Calculations on C on O's site next to Zr on Al's site in α-Al2O3 in R-3c (charge 0, spin 1/2, about C1 symmetry, nucleus: O with 4 Al at 1.85 to 2.01 Å, 2.66 Å from the atom with the most spin) with PBEsol on HSE06 geometries yield an a_iso(¹⁷O) of -13.5 MHz, a ¹⁷O anisotropic HFCC A_aniso (A∥ = A_iso + 2A_aniso) of -6.89 MHz, a quadrupolar coupling constant χ of oxygen-17 of 2.41 MHz and a Voronoi spin population of the atom of 0.043 electrons. Calculations on Sc substituting for Hf paired with Ta substituting for Hf in ordered Hf₀.₅Zr₀.₅O₂ in Pc (polar orthorhombic phase, Hf and Zr in alternate (001) planes, charge +1, spin 1/2, about C1 symmetry, nucleus: O with 1 Sc at 2.16 Å, 1 Hf at 2.25 Å and 1 Zr at 2.27 Å, with the most spin) with PBEsol on HSE06 geometries yield an a_iso(¹⁷O) of -21.6 MHz, a ¹⁷O anisotropic HFCC A_aniso (A∥ = A_iso + 2A_aniso) of -79.2 MHz, a quadrupolar coupling constant χ of oxygen-17 of -8.18 MHz and a Voronoi spin population of the atom of 0.537 electrons. With r2SCAN on HSE06 geometries, we obtain for Tc on Hf's site in monoclinic HfO2 in P21/c (charge -2, spin 1/2, about C1 symmetry, nucleus: O with 3 Hf at 2.08 to 2.12 Å, 2.66 Å from the atom with the most spin) (remark: in a test radical the isotropic part was over 25% off the all-electron value) an a_iso(¹⁷O) of -35.4 MHz and a ¹⁷O anisotropic HFCC A_aniso (A∥ = A_iso + 2A_aniso) of -6.23 MHz. Calculations on Co substituting for La in A-type lanthanum sesquioxide (charge +2, spin 3, about Cs symmetry, nucleus: O with 1 Co at 1.79 Å and 3 La at 2.61 to 2.77 Å, 1.79 Å from the atom with the most spin) with r2SCAN on HSE06 geometries (remark: a lower, rearranged state exists; in a test radical the isotropic part was over 25% off the all-electron value) yield an a_iso(¹⁷O) of -14.6 MHz and a ¹⁷O anisotropic HFCC A_aniso (A∥ = A_iso + 2A_aniso) of 1.66 MHz.